HSEsol gives Zn8TiSn15O40 (Cm) a calculated band gap Eg of 3.08 eV.
r2SCAN predicts that BaZn2O3 (Cmc2_1) has a calculated band gap Eg of 2.40 eV.